Computed values

Task: estimate the RPBE-D3//r2SCAN+rVV10 result for ZrCp(NMe2)3 adsorbed on Si0.5Ge0.5(100)-(2×1), with one Cl on each dimer atom (molecular adsorption, coverage 0.82 nm⁻²) (remark: not checked against measurements; the gap nearly closes, so it's sensitive to the cell and method; one random arrangement of the alloy).
Answer: adsorption energy (negative if bound) -0.58 eV

Task: estimate the ωB97M-V//r2SCAN+rVV10 result for SiCl4 adsorbate on a clean TiO2(001) substrate (anatase phase) (molecular adsorption, coverage 0.78 nm⁻²) (remark: not checked against measurements; the real surface's reconstruction is left out; at best metastable, as a reacted form is lower in r2SCAN+rVV10).
Answer: adsorption energy (negative if bound) -1.92 eV

Task: estimate the RPA+rSE@PBEsol//r2SCAN+rVV10 result for AlMe3 adsorbed on a free monolayer of WSe2 (coverage 0.66 per nm², intact) (remark: not checked against measurements; counts from the monomer, though the vapour can be largely dimers).
Answer: adsorption energy (negative if bound) -0.52 eV

Task: estimate the RPBE-D3//r2SCAN+rVV10 result for Co(CO)3(NO) adsorbed on monolayer MoS2 (freestanding) (molecular adsorption, coverage 0.72 nm⁻²) (remark: not checked against measurements).
Answer: adsorption energy (negative if bound) -0.41 eV

Task: estimate the rev-vdW-DF2//r2SCAN+rVV10 result for VOCl3 adsorbed on hydroxylated α-Al2O3(0001), with 15.3 bridging OH per nm² (coverage 0.73 per nm², intact) (remark: not checked against measurements).
Answer: adsorption energy (negative if bound) -0.44 eV

Q: What does rev-vdW-DF2 give for N2O on the (0001) surface of θ-TaN with a full NH layer in the positions of the next N (molecular adsorption, coverage 1.12 nm⁻²) (remark: not checked against measurements; an idealized termination; at best metastable, as a reacted form is lower in r2SCAN+rVV10)?
A: The adsorption energy (negative if bound) is -0.16 eV.

Task: estimate the r2SCAN+rVV10//rev-vdW-DF2 result for a SiF3I surface species on C54-TiSi2(131) with Si and Ti in the outermost layer (axis lengths a < b < c) (remark: the same calculation in rev-vdW-DF2 missed its lab check).
Answer: adsorption energy (negative if bound) -0.95 eV and formation energy (against HF(g), SiH4(g), HI(g) and H2(g)) -5.68 eV

Q: What does RPBE-D3//r2SCAN+rVV10 give for TaCl5 adsorbed on hydroxylated monoclinic HfO2(-111), with 2.3 terminal OH, 2.3 bridging OH and 2.3 H2O per nm² (coverage 0.76 per nm², intact) (remark: not checked against measurements; a bond of the surface opens)?
A: The adsorption energy (negative if bound) is -2.05 eV.

Task: estimate the optB88-vdW//rev-vdW-DF2 result for Al(C2H5)Br2* on Al/Sc-terminated Al3Sc(111) (remark: the same calculation in rev-vdW-DF2 missed its lab check; some starts fell apart, so it may be short-lived).
Answer: adsorption energy (negative if bound) -2.09 eV and formation energy (against Al(s), HBr(g), CH4(g) and H2(g)) -3.08 eV

Task: estimate the rev-vdW-DF2 result for HNEtMe adsorbed on bare Co(0001) (molecular adsorption, coverage 1.19 nm⁻²) (remark: the same calculation in r2SCAN+rVV10 missed its lab check).
Answer: adsorption energy (negative if bound) -1.10 eV

Q: What does optB88-vdW//rev-vdW-DF2 give for SiCl3F adsorbed on Si-terminated TaSi2(10-12) (remark: the same calculation in rev-vdW-DF2 missed its lab check)?
A: The adsorption energy (negative if bound) is -0.50 eV and the formation energy (against HF(g), SiH4(g), HCl(g) and H2(g)) is -4.27 eV.

Task: estimate the vdW-DF2 result for MeCpH adsorbed on bare Cu(111) (coverage 1.14 per nm², intact) (remark: the same calculation in r2SCAN+rVV10 missed its lab check).
Answer: adsorption energy (negative if bound) -0.52 eV

Task: estimate the rev-vdW-DF2//r2SCAN+rVV10 result for MgCp2 adsorbed on bare Si(100), with buckled dimers (p(2×2)) (molecular adsorption, coverage 0.85 nm⁻²) (remark: the same calculation in r2SCAN+rVV10 missed its lab check; partly dissociated, with a bond stretched by over 18%).
Answer: adsorption energy (negative if bound) -1.96 eV

Q: What does r2SCAN+rVV10//rev-vdW-DF2 give for cyclo[CH(CH3)CH2CH2CH2CH2] adsorbed on Si-terminated ZrSi2(021) (axes c < a < b) (remark: the same calculation in rev-vdW-DF2 missed its lab check)?
A: The adsorption energy (negative if bound) is -0.49 eV and the formation energy (against CH4(g) and H2(g)) is 4.06 eV.

Q: What does ωB97M-V//r2SCAN+rVV10 give for tricarbonyl(1,3-cyclohexadiene)ruthenium adsorbed on dried amorphous SiO2, with strained, exposed Si and 1.4 free OH per nm² (molecular adsorption, coverage 0.69 nm⁻²) (remark: the same calculation in r2SCAN+rVV10 missed its lab check; one small patch, and a learned potential made the glass; the surface is metastable, as it has a lower form)?
A: The adsorption energy (negative if bound) is -0.79 eV.

Q: What does vdW-DF2 give for H2S/(2×2)-O/Pt(111) with a quarter monolayer of fcc-site O (molecular adsorption, coverage 0.94 nm⁻²) (remark: not checked against measurements)?
A: The adsorption energy (negative if bound) is -0.71 eV.

Task: estimate the RPBE-D3//r2SCAN+rVV10 result for MoF6 on substrate-free monolayer h-BN (molecular adsorption, coverage 0.74 nm⁻²) (remark: not checked against measurements).
Answer: adsorption energy (negative if bound) -0.27 eV

Q: What does r2SCAN+rVV10 give for HF on O-terminated TiN(111), with 1 ML O in the next-layer N sites and 1/3 of the O atoms capped by H (molecular adsorption, coverage 1.08 nm⁻²) (remark: not checked against measurements; an idealized termination)?
A: The adsorption energy (negative if bound) is -0.68 eV.

Task: estimate the rev-vdW-DF2 result for Si(CH3)3(N(C(CH3)(NCH3))(CH3)) adsorbed on Ir(111) (remark: this method missed its lab check).
Answer: adsorption energy (negative if bound) -1.97 eV and formation energy (against CH4(g), NH3(g), SiH4(g) and H2(g)) 2.98 eV

Q: What does optB88-vdW//rev-vdW-DF2 give for AlH3(N(CH3)3) adsorbed on Al-terminated θ-CuAl2(001) precovered with 15.7 Al per nm² (lateral cell area: 1.46 nm²) (remark: the same calculation in rev-vdW-DF2 missed its lab check on clean surfaces)?
A: The adsorption energy (negative if bound) is -1.11 eV and the change in adsorption energy from the clean surface (positive if weaker) is 0.61 eV.

Q: What does optB88-vdW//rev-vdW-DF2 give for Si3H8 adsorbate on NbSi2(10-12), Si-terminated (remark: the same calculation in rev-vdW-DF2 missed its lab check; some starts fell apart, so it may be short-lived)?
A: The adsorption energy (negative if bound) is -1.12 eV and the formation energy (against SiH4(g) and H2(g)) is -0.92 eV.

Q: What does ωB97M-V//r2SCAN+rVV10 give for AlEt3 adsorbed on bare Ge(100), with buckled dimers (p(2×2)) (coverage 0.78 per nm², intact) (remark: the same calculation in r2SCAN+rVV10 missed its lab check; counts from the monomer, though the vapour can be largely dimers; at best metastable, as a reacted form is lower in r2SCAN+rVV10)?
A: The adsorption energy (negative if bound) is -1.35 eV.

Q: What does RPBE//rev-vdW-DF2 give for CH3C(CH3)NCCH* on Co/Si-terminated CoSi(100) (remark: the same calculation in rev-vdW-DF2 missed its lab check)?
A: The adsorption energy (negative if bound) is -1.38 eV and the formation energy (against CH4(g), NH3(g) and H2(g)) is 7.08 eV.

Q: What does rev-vdW-DF2 give for C6H6 on Si-terminated hexagonal MoSi2(10-11) (remark: this method missed its lab check)?
A: The adsorption energy (negative if bound) is -0.49 eV and the formation energy (against CH4(g) and H2(g)) is 5.87 eV.

Q: What does r2SCAN+rVV10 give for HBr(ads) on clean Mo(110) (molecular adsorption, coverage 0.89 nm⁻²) (remark: this method missed its lab check; at best metastable, as a reacted form is lower in r2SCAN+rVV10)?
A: The adsorption energy (negative if bound) is -0.59 eV.

Task: estimate the rev-vdW-DF2//r2SCAN+rVV10 result for F2/β-Si3N4(0001) with 6.0 F nm⁻² and 6.0 NH nm⁻² (molecular adsorption, coverage 0.67 nm⁻²) (remark: not checked against measurements; at best metastable, as a reacted form is lower in r2SCAN+rVV10).
Answer: adsorption energy (negative if bound) -0.15 eV

Task: estimate the RPBE//rev-vdW-DF2 result for Al(CH3CH(CH2)CH3)F2 adsorbed on Al-terminated Al3Ta(110) (remark: the same calculation in rev-vdW-DF2 missed its lab check).
Answer: adsorption energy (negative if bound) -1.30 eV and formation energy (against Al(s), CH4(g), HF(g) and H2(g)) -0.70 eV

Q: What does r2SCAN+rVV10 give for RuCpEt(CO)2 adsorbed on Ru(0001), with a full layer of H in fcc hollows (coverage 0.99 per nm², intact) (remark: not checked against measurements)?
A: The adsorption energy (negative if bound) is -0.72 eV.

Q: What does RPBE//rev-vdW-DF2 give for SiH3OH on tetragonal WSi2(112) with Si termination (remark: the same calculation in rev-vdW-DF2 missed its lab check)?
A: The adsorption energy (negative if bound) is 0.00 eV and the formation energy (against H2O(g), SiH4(g) and H2(g)) is -0.50 eV.

Q: What does RPBE-D3//r2SCAN+rVV10 give for H2S adsorbed on the hydroxylated (10-10) surface of wurtzite ZnO carrying 3.0 terminal OH, 3.0 bridging OH and 3.0 H2O per nm² (molecular adsorption, coverage 0.75 nm⁻²) (remark: not checked against measurements; at best metastable, as a reacted form is lower in r2SCAN+rVV10)?
A: The adsorption energy (negative if bound) is -0.41 eV.

Q: What does r2SCAN+rVV10 give for EtCOOH adsorbed on bare Cu2O(111) (molecular adsorption, coverage 0.81 nm⁻²)?
A: The adsorption energy (negative if bound) is -1.65 eV.

Task: estimate the r2SCAN+rVV10 result for Mo(C6H6)2 adsorbed on hydroxylated m-ZrO2(-111), 4.5 bridging OH nm⁻² (molecular adsorption, coverage 0.75 nm⁻²) (remark: not checked against measurements).
Answer: adsorption energy (negative if bound) -0.93 eV